Calculated properties

Compound	Symmetry	Case	Theory	Remark	Surface energy [J/m²]
MgHg2Zn2Se5	I-4m2	(100) surface, 6.2 Å film	PBEsol+D3(BJ)	doubtful: it includes the strain energy of another functional's geometry	0.57
TaNb$_6$Co$_6$	R$\bar{3}$m	(10$\bar{1}$1) facet, 12.6 Å film	PET-OMat-S (machine-learned potential)	-	2.54
Hf$_4$AuC$_2$P	P$\bar{6}$m2	(11$\bar{2}$0) facet, 5.0 Å film	HSE06	doubtful: it includes the strain energy of another functional's geometry	2.35
Ta$_2$NbW$_3$Mo$_6$	Immm	(0 0 1) facet, 13.4 Å film	PET-OMat-S (machine-learned potential)	-	2.90
mercury sulfide	P4$_2$/mnm	(1 0 0) facet, 14.3 Å film	PET-OMAD-S (machine-learned potential)	-	0.13
potassium orthovanadate	I$\bar{4}$2m	(1 0 0) facet, 8.3 Å film	BLYP	doubtful: it includes the strain energy of another functional's geometry	0.51
TaV$_4$Ga$_3$	Immm	(1 0 0) facet, 8.5 Å film	PET-OMat-S (machine-learned potential)	-	1.98
IrPd$_3$As$_8$	R$\bar{3}$	(0001) facet, 3.5 Å film	HISS	doubtful: it includes the strain energy of another functional's geometry	0.90
CsGaH$_4$	Pnma	(1 0 0) facet, 4.9 Å film	GGA-PBEsol	doubtful: the cells may differ in a second way, such as a distortion that only some of them made, so their differences needn't come from the stated change	0.11
VPd5	Cmmm	(100) surface, 7.7 Å film	SevenNet-0 (machine-learned potential)	-	1.40
Pd$_2$CuIn	I4/mmm	(1 0 0) facet, 8.1 Å film	HSE06	doubtful: it includes the strain energy of another functional's geometry	1.32
Ca$_2$Au$_3$Al$_4$Si$_2$	Cmmm	(1 1 0) facet, 8.1 Å film	vdW-DF-cx	doubtful: it includes the strain energy of another functional's geometry	1.33
cesium hexafluoroaurate	R$\bar{3}$m	(11$\bar{2}$0) facet, 4.0 Å film	HSE06	-	0.07
Hf2RuGe2	P4/mbm	(100) surface, 12.8 Å film	GGA-PBEsol	-	2.12
LaIrGe$_2$	Cmcm	(0 0 1) facet, 6.6 Å film	HSE06	doubtful: it includes the strain energy of another functional's geometry	1.18
Ag$_9$Cu	P4/mmm	(1 0 1) facet, 8.5 Å film	HSEsol	doubtful: it includes the strain energy of another functional's geometry	1.16
RbK3Na2As2	P3m1	(11-20) surface, 8.0 Å film	PET-OMat-S (machine-learned potential)	-	0.26
BaPd$_2$InGe	P4/nmm	(1 0 0) facet, 9.0 Å film	r²SCAN	-	0.78
K$_2$Ag$_2$GeSe$_4$	Fddd	(0 1 0) facet, 10.2 Å film	MACE-MPA-0 (machine-learned potential)	-	0.23
VW$_2$GeSi$_5$	Fmm2	(1 0 0) facet, 6.8 Å film	HISS	doubtful: it includes the strain energy of another functional's geometry	2.24
Ti$_3$Fe$_2$Pd	P4/mmm	(1 1 0) facet, 4.1 Å film	HSE06	doubtful: it includes the strain energy of another functional's geometry	2.42
Ti$_5$Si	Cmmm	(1 0 0) facet, 5.9 Å film	GGA-PBEsol	-	1.89
PdAu8	I4/mmm	(110) surface, 12.2 Å film	EAM (force field)	-	1.04
AgBiSTe	P4/nmm	(1 0 0) facet, 4.7 Å film	GGA-PBEsol	-	0.21